Calculated properties

HfZrSi (P4/nmm), in the unit cell of HfTiSi; r2SCAN+rVV10; density of states within about 0.2 eV of the Fermi level 0.438 states/eV per atom